Relaxed structures from a DFT study of Co on Hf's site in HfSiO4 (I41/amd)

They can include metastable forms and reference structures, such as a clean host or a free molecule. Learned potentials proposed many of the starting structures, and made any amorphous part.

A periodic cell (CoHf29O120Si30, charge -1, net moment 4 μB), relaxed in HSE06:
180
Lattice="9.8718 3.2906 8.9562 3.2906 -9.8718 -8.9562 -3.2906 9.8718 -8.9562" pbc="T T T"
O 0.002 0.429 -16.691
Si 0.001 1.644 -15.633
O 1.215 -1.651 -15.251
O 1.212 1.643 -14.559
Hf 3.292 1.639 -14.18
O 3.292 -0.447 -13.76
O 0.002 3.727 -13.097
Si 3.289 -1.664 -12.686
Hf 0.001 1.644 -12.67
O 2.083 -4.997 -12.265
O 2.083 1.636 -12.26
O 4.505 1.628 -12.274
O 2.078 -1.666 -11.607
O 4.5 -1.666 -11.607
Si 3.291 -5.045 -11.174
Si 3.299 1.627 -11.19
Hf 0.015 4.941 -11.196
O -0.001 0.43 -10.775
O 6.586 0.429 -10.78
O 6.578 2.849 -10.789
O 0.003 2.857 -10.775
O 3.291 -6.238 -10.066
O 3.29 -3.793 -10.125
O 3.296 0.411 -10.117
O 3.302 2.841 -10.115
Hf 3.286 -1.684 -9.708
Si 0.001 1.644 -9.699
Si 6.585 1.644 -9.707
Hf 3.328 4.929 -9.708
Co 3.292 -8.228 -9.466
O 1.203 -1.661 -9.294
O 5.37 -1.656 -9.29
O -1.201 4.948 -9.294
O 1.227 4.939 -9.295
O 5.405 4.935 -9.274
O 5.373 -4.938 -8.624
O 1.216 1.64 -8.629
O 5.373 1.642 -8.631
O 7.792 1.644 -8.624
O -1.204 8.226 -8.622
Hf 3.29 -4.972 -8.222
Si 6.582 -1.647 -8.212
Hf 3.295 1.632 -8.21
Si 0.014 4.942 -8.219
Si 6.643 4.937 -8.224
O 3.286 -2.875 -7.809
O 3.289 -0.453 -7.802
O 3.3 3.721 -7.798
O 3.298 6.146 -7.8
O 3.291 -7.014 -7.735
O 6.586 -2.859 -7.136
O 6.578 -0.435 -7.136
O 0.007 3.726 -7.15
O 6.618 3.728 -7.133
O 0.011 6.149 -7.137
O 6.618 6.146 -7.131
Hf 6.579 -4.944 -6.721
Si 3.29 -1.665 -6.725
Hf 0.001 1.644 -6.715
Hf 6.586 1.65 -6.721
Si 3.298 4.934 -6.723
Hf -0.002 8.223 -6.717
O 2.078 -4.934 -6.295
O 4.505 -4.936 -6.296
O 2.092 1.639 -6.312
O 4.51 1.642 -6.322
O 8.66 1.642 -6.296
O 2.08 8.225 -6.302
O 4.503 8.224 -6.302
O 4.505 -1.668 -5.652
O 8.66 -1.626 -5.652
O 2.079 -1.661 -5.645
O 2.086 4.938 -5.644
O 4.511 4.946 -5.649
O 8.662 4.935 -5.603
Si 3.292 -4.935 -5.222
Hf 6.582 -1.647 -5.228
Si 3.305 1.642 -5.232
Si 9.872 1.641 -5.222
Hf 0.003 4.912 -5.224
Hf 6.582 4.939 -5.223
Si 3.292 8.225 -5.225
O 0.001 0.436 -4.857
O 0.001 2.851 -4.857
O 6.595 -6.153 -4.807
O 6.594 -3.73 -4.81
O 6.57 0.435 -4.81
O 6.569 2.859 -4.808
O 0.001 6.997 -4.805
O 6.582 7.025 -4.803
O 9.829 -3.713 -4.175
O 3.335 0.419 -4.175
O 3.335 2.867 -4.176
O 3.292 -3.723 -4.144
O 9.872 0.429 -4.144
O 9.872 2.851 -4.141
O 3.291 7.013 -4.147
O 3.293 9.437 -4.147
Si 6.604 -4.94 -3.728
Hf 9.876 -1.658 -3.734
Hf 3.288 -1.636 -3.734
Si 0.001 1.644 -3.746
Si 6.561 1.646 -3.728
Hf 3.288 4.924 -3.733
Si 6.585 8.242 -3.73
O 5.372 -1.654 -3.322
O 1.21 -1.588 -3.308
O 7.793 -1.64 -3.322
O 1.209 4.877 -3.309
O 7.791 4.941 -3.304
O 5.369 4.95 -3.317
O 1.285 1.644 -2.806
O 5.383 -4.941 -2.658
O 7.781 1.647 -2.658
O 5.374 8.243 -2.651
O 7.796 8.243 -2.651
O 7.807 -4.941 -2.644
O 5.358 1.647 -2.644
Hf 9.942 -4.938 -2.244
Si 6.582 -1.647 -2.243
Hf 3.222 1.644 -2.244
Hf 9.859 1.637 -2.24
Si 6.575 4.95 -2.234
Hf 3.292 8.225 -2.241
O 3.294 -2.856 -1.824
O 9.865 -2.855 -1.831
O 3.299 -0.439 -1.831
O 9.871 -0.438 -1.824
O 3.296 3.729 -1.833
O 3.288 6.149 -1.824
O 6.587 -2.858 -1.165
O 6.577 -0.436 -1.165
O 6.572 3.736 -1.159
O 6.578 6.167 -1.161
O 6.584 10.37 -1.169
Hf 6.545 1.649 -0.752
Si 3.289 4.933 -0.751
Hf 6.588 8.261 -0.752
Si 9.871 -1.652 -0.749
Si 3.293 -1.643 -0.749
O 11.136 -4.936 -0.359
O 2.029 1.642 -0.359
O 4.469 1.643 -0.317
O 8.647 1.639 -0.339
O 4.504 8.234 -0.333
O 4.505 -1.644 0.33
O 8.659 -1.65 0.33
O 11.078 -1.648 0.334
O 4.5 4.936 0.325
O 8.658 4.938 0.327
Hf 6.582 -1.647 0.742
Si 3.231 1.641 0.732
Si 9.859 1.636 0.738
Hf 6.579 4.945 0.746
Hf 6.584 11.55 0.735
O 6.588 9.452 1.147
O 6.576 0.431 1.156
O 6.574 2.856 1.158
O 6.585 7.031 1.155
O 3.256 0.432 1.825
O 9.863 0.429 1.819
O 3.256 2.849 1.823
O 9.867 2.852 1.806
Hf 9.876 -1.645 2.239
Si 6.576 1.643 2.234
Si 6.584 8.243 2.231
O 5.364 4.936 2.635
O 7.782 4.938 2.645
O 5.363 1.632 3.307
O 7.788 1.64 3.313
O 7.795 8.239 3.311
Hf 9.871 1.665 3.732
Si 6.569 4.935 3.724
O 9.872 -0.42 4.152
O 6.539 3.711 4.781
Hf 6.586 1.654 5.223
O 8.665 1.701 5.648
O 8.589 4.934 6.15
Si 9.874 1.751 6.739
O 9.873 2.944 7.847

A periodic cell (CoHf29O120Si30, charge -2, net moment 3 μB), relaxed in HSE06:
180
Lattice="9.8718 3.2906 8.9562 3.2906 -9.8718 -8.9562 -3.2906 9.8718 -8.9562" pbc="T T T"
O 0.012 0.374 -16.618
Si 0.008 1.645 -15.653
O 1.223 -1.678 -15.236
O 1.216 1.645 -14.551
Hf 3.286 1.643 -14.178
O 3.29 -0.439 -13.761
O 0.004 3.732 -13.099
Si 3.29 -1.651 -12.686
Hf 0.001 1.645 -12.688
O 2.081 -4.955 -12.282
O 2.079 1.641 -12.255
O 4.5 1.628 -12.272
O 2.076 -1.643 -11.613
O 4.504 -1.641 -11.612
Si 3.287 -4.974 -11.182
Si 3.295 1.635 -11.188
Hf 0.009 4.938 -11.199
O -0.005 0.432 -10.776
O 6.584 0.426 -10.777
O 6.565 2.841 -10.793
O 0.001 2.858 -10.776
O 3.274 -6.138 -10.081
O 3.29 -3.714 -10.15
O 3.294 0.423 -10.112
O 3.295 2.849 -10.114
Hf 3.288 -1.67 -9.7
Si -0.002 1.645 -9.701
Si 6.58 1.643 -9.705
Hf 3.318 4.933 -9.706
Co 3.381 -8.226 -9.606
O 1.207 -1.649 -9.29
O 5.371 -1.648 -9.287
O -1.204 4.94 -9.291
O 1.22 4.938 -9.294
O 5.355 4.936 -9.249
O 5.38 -4.927 -8.618
O 1.213 1.641 -8.63
O 5.365 1.646 -8.629
O 7.779 1.63 -8.617
O -1.2 8.217 -8.616
Hf 3.287 -5.001 -8.235
Si 6.581 -1.645 -8.209
Hf 3.292 1.637 -8.206
Si 0.01 4.94 -8.216
Si 6.626 4.937 -8.232
O 3.29 -2.871 -7.809
O 3.292 -0.446 -7.791
O 3.285 3.721 -7.792
O 3.284 6.15 -7.793
O 3.304 -6.957 -7.662
O 6.591 -2.855 -7.132
O 6.569 -0.434 -7.132
O 0.004 3.725 -7.147
O 6.607 3.729 -7.13
O 0.013 6.147 -7.135
O 6.607 6.144 -7.131
Hf 6.575 -4.94 -6.717
Si 3.291 -1.669 -6.725
Hf 0.002 1.645 -6.71
Hf 6.588 1.653 -6.719
Si 3.294 4.936 -6.72
Hf -0.01 8.227 -6.714
O 2.07 -4.908 -6.282
O 4.518 -4.904 -6.279
O 2.091 1.64 -6.314
O 4.506 1.645 -6.309
O 8.647 1.616 -6.282
O 2.079 8.23 -6.301
O 4.503 8.222 -6.301
O 8.656 -1.615 -5.652
O 2.079 -1.663 -5.647
O 4.503 -1.665 -5.645
O 2.083 4.94 -5.642
O 4.507 4.942 -5.647
O 8.666 4.936 -5.6
Si 3.293 -4.928 -5.225
Hf 6.581 -1.644 -5.225
Si 3.296 1.643 -5.226
Si 9.87 1.636 -5.225
Hf 0.002 4.921 -5.222
Hf 6.593 4.937 -5.232
Si 3.291 8.227 -5.225
O 0.026 0.435 -4.85
O 0.027 2.855 -4.851
O 6.596 -6.147 -4.801
O 6.603 -3.723 -4.803
O 6.559 0.434 -4.805
O 6.568 2.859 -4.805
O 0.01 7.009 -4.804
O 6.58 7.017 -4.808
O 9.803 -3.701 -4.183
O 3.308 0.421 -4.167
O 3.307 2.865 -4.167
O 3.29 -3.722 -4.136
O 9.87 0.431 -4.136
O 9.869 2.849 -4.144
O 3.288 7.014 -4.149
O 3.295 9.438 -4.148
Si 6.603 -4.935 -3.724
Hf 9.874 -1.656 -3.735
Hf 3.283 -1.64 -3.732
Si -0.007 1.645 -3.741
Si 6.556 1.647 -3.727
Hf 3.286 4.927 -3.734
Si 6.582 8.23 -3.731
O 5.368 -1.654 -3.318
O 1.207 -1.63 -3.319
O 7.788 -1.631 -3.321
O 1.208 4.918 -3.319
O 5.368 4.947 -3.317
O 7.791 4.94 -3.305
O 5.377 -4.935 -2.66
O 1.24 1.644 -2.743
O 7.781 1.647 -2.661
O 5.368 8.22 -2.657
O 7.796 8.222 -2.657
O 7.8 -4.937 -2.635
O 5.352 1.649 -2.645
Hf 9.939 -4.936 -2.22
Si 6.579 -1.644 -2.242
Hf 3.217 1.645 -2.22
Hf 9.864 1.642 -2.245
Si 6.575 4.945 -2.236
Hf 3.291 8.227 -2.241
O 3.29 -2.86 -1.819
O 9.854 -2.842 -1.836
O 3.302 -0.444 -1.832
O 9.871 -0.429 -1.819
O 3.301 3.735 -1.834
O 3.285 6.152 -1.823
O 6.581 -2.854 -1.163
O 6.58 -0.434 -1.164
O 6.579 3.732 -1.16
O 6.578 6.156 -1.158
O 6.58 10.294 -1.194
Hf 6.564 1.649 -0.753
Si 3.292 -1.644 -0.745
Si 9.868 -1.646 -0.747
Si 3.289 4.937 -0.749
Hf 6.585 8.25 -0.745
O 11.078 -4.936 -0.382
O 2.12 1.645 -0.355
O 4.53 1.644 -0.299
O 8.655 1.642 -0.338
O 4.502 8.228 -0.331
O 8.654 -1.65 0.328
O 4.507 -1.641 0.329
O 11.068 -1.631 0.34
O 4.505 4.936 0.322
O 8.657 4.939 0.33
Hf 6.581 -1.645 0.746
Si 3.285 1.644 0.743
Si 9.865 1.64 0.741
Hf 6.578 11.581 0.721
Hf 6.578 4.944 0.751
O 6.585 9.452 1.145
O 6.594 0.431 1.162
O 6.589 2.86 1.164
O 6.582 7.027 1.164
O 3.286 0.434 1.834
O 9.86 0.433 1.822
O 3.289 2.853 1.835
O 9.868 2.856 1.809
Hf 9.882 -1.649 2.239
Si 6.582 1.645 2.236
Si 6.581 8.25 2.23
O 5.366 4.938 2.63
O 7.785 4.94 2.659
O 5.368 1.627 3.308
O 7.793 1.647 3.313
O 7.793 8.238 3.308
Hf 9.872 1.658 3.735
Si 6.564 4.938 3.731
O 9.865 -0.43 4.152
O 6.513 3.706 4.774
Hf 6.583 1.659 5.221
O 8.662 1.665 5.632
O 8.534 4.936 6.074
Si 9.868 1.682 6.731
O 9.857 2.847 7.831

A periodic cell (CoHf29O120Si30, charge -2, net moment 3 μB), relaxed in HSE06:
180
Lattice="9.8718 3.2906 8.9562 3.2906 -9.8718 -8.9562 -3.2906 9.8718 -8.9562" pbc="T T T"
O -0.001 0.307 -16.527
Si 0.001 1.638 -15.668
O 1.23 -1.714 -15.227
O 1.211 1.671 -14.558
Hf 3.278 1.645 -14.187
O 3.289 -0.434 -13.766
O 0.005 3.736 -13.095
Si 3.291 -1.645 -12.689
Hf 0.001 1.647 -12.699
O 2.083 -4.937 -12.288
O 2.08 1.641 -12.261
O 4.503 1.633 -12.274
O 2.076 -1.638 -11.616
O 4.505 -1.632 -11.615
Si 3.292 -4.942 -11.196
Si 3.296 1.638 -11.193
Hf 0.008 4.937 -11.203
O -0.003 0.431 -10.782
O 6.586 0.427 -10.781
O 6.567 2.841 -10.793
O 0.004 2.858 -10.779
O 3.292 -3.696 -10.154
O 3.29 -6.107 -10.097
O 3.294 0.428 -10.114
O 3.295 2.851 -10.118
Co 3.291 -8.136 -9.803
Hf 3.286 -1.663 -9.699
Si 0.001 1.643 -9.708
Si 6.582 1.642 -9.705
Hf 3.316 4.933 -9.709
O 1.204 -1.648 -9.292
O 5.37 -1.647 -9.289
O -1.203 4.94 -9.295
O 1.222 4.939 -9.297
O 5.36 4.934 -9.259
O 5.38 -4.924 -8.621
O 1.214 1.64 -8.632
O 5.364 1.644 -8.634
O 7.778 1.627 -8.616
O -1.196 8.21 -8.616
Hf 3.291 -5.01 -8.233
Si 6.58 -1.648 -8.211
Hf 3.294 1.637 -8.208
Si 0.011 4.94 -8.221
Si 6.619 4.932 -8.227
O 3.287 -2.875 -7.808
O 3.289 -0.446 -7.792
O 3.289 3.721 -7.796
O 3.287 6.149 -7.797
O 3.292 -6.987 -7.71
O 0.004 3.724 -7.154
O 6.59 -2.859 -7.134
O 6.567 -0.439 -7.132
O 6.6 3.726 -7.127
O 0.017 6.145 -7.137
O 6.599 6.144 -7.134
Hf 6.576 -4.944 -6.721
Si 3.289 -1.671 -6.726
Hf 0 1.645 -6.72
Hf 6.592 1.647 -6.718
Si 3.297 4.935 -6.723
Hf -0.013 8.228 -6.717
O 2.071 -4.92 -6.286
O 4.515 -4.919 -6.286
O 2.087 1.642 -6.309
O 4.505 1.643 -6.316
O 8.637 1.576 -6.27
O 2.079 8.23 -6.305
O 4.503 8.223 -6.304
O 2.077 -1.659 -5.648
O 4.502 -1.668 -5.648
O 8.659 -1.624 -5.649
O 2.084 4.935 -5.648
O 4.509 4.946 -5.649
O 8.663 4.962 -5.602
Si 3.293 -4.931 -5.227
Hf 6.58 -1.646 -5.227
Si 3.3 1.643 -5.227
Si 9.869 1.627 -5.228
Hf 0.002 4.931 -5.231
Hf 6.596 4.937 -5.231
Si 3.29 8.227 -5.228
O 0 0.44 -4.853
O 0 2.861 -4.857
O 6.599 -6.148 -4.806
O 6.601 -3.724 -4.807
O 6.551 0.43 -4.801
O 6.57 2.857 -4.805
O 0.018 7.013 -4.804
O 6.577 7.019 -4.81
O 9.84 -3.709 -4.173
O 3.32 0.42 -4.17
O 9.867 2.849 -4.155
O 3.324 2.868 -4.173
O 3.288 7.015 -4.151
O 3.295 9.439 -4.152
O 3.29 -3.721 -4.143
O 9.87 0.43 -4.127
Si 0.001 1.653 -3.756
Si 6.605 -4.935 -3.728
Hf 9.876 -1.652 -3.735
Hf 3.283 -1.639 -3.734
Si 6.557 1.645 -3.726
Hf 3.29 4.926 -3.739
Si 6.581 8.23 -3.732
O 5.37 -1.658 -3.32
O 1.207 -1.62 -3.322
O 7.791 -1.636 -3.321
O 1.211 4.931 -3.331
O 5.37 4.948 -3.318
O 7.793 4.939 -3.305
O 1.271 1.658 -2.791
O 5.382 -4.935 -2.662
O 7.781 1.645 -2.66
O 5.367 8.219 -2.66
O 7.796 8.22 -2.661
O 7.807 -4.937 -2.643
O 5.356 1.649 -2.641
Hf 9.937 -4.939 -2.218
Si 6.581 -1.645 -2.243
Hf 3.227 1.642 -2.217
Hf 9.864 1.642 -2.247
Si 6.577 4.945 -2.237
Hf 3.291 8.226 -2.243
O 3.29 -2.861 -1.823
O 9.863 -2.847 -1.834
O 3.306 -0.448 -1.835
O 9.872 -0.431 -1.818
O 3.3 3.735 -1.836
O 3.286 6.152 -1.825
O 6.584 -2.856 -1.165
O 6.58 -0.435 -1.166
O 6.577 3.731 -1.162
O 6.579 6.156 -1.159
O 6.581 10.291 -1.204
Hf 6.558 1.649 -0.752
Si 3.29 4.937 -0.751
Si 3.293 -1.647 -0.748
Si 9.871 -1.648 -0.747
Hf 6.584 8.253 -0.747
O 11.074 -4.953 -0.371
O 2.089 1.63 -0.371
O 4.514 1.644 -0.302
O 8.651 1.641 -0.338
O 4.5 8.225 -0.333
O 8.655 -1.651 0.327
O 4.51 -1.643 0.325
O 11.073 -1.635 0.338
O 4.505 4.935 0.323
O 8.659 4.937 0.323
Hf 6.581 -1.645 0.745
Si 3.254 1.641 0.729
Si 9.862 1.639 0.739
Hf 6.579 4.944 0.746
Hf 6.581 11.584 0.724
O 6.582 9.445 1.138
O 6.588 0.432 1.161
O 6.586 2.86 1.161
O 6.581 7.022 1.164
O 3.271 0.435 1.828
O 9.861 0.432 1.82
O 3.275 2.852 1.823
O 9.868 2.855 1.808
Hf 9.881 -1.651 2.237
Si 6.578 1.646 2.235
Si 6.58 8.248 2.227
O 5.367 4.935 2.64
O 7.785 4.939 2.647
O 5.366 1.638 3.308
O 7.791 1.644 3.311
O 7.793 8.241 3.305
Hf 9.87 1.657 3.736
Si 6.573 4.938 3.729
O 9.866 -0.429 4.151
O 6.553 3.715 4.786
Hf 6.585 1.655 5.221
O 8.663 1.671 5.634
O 8.602 4.949 6.166
Si 9.871 1.689 6.736
O 9.872 2.851 7.841
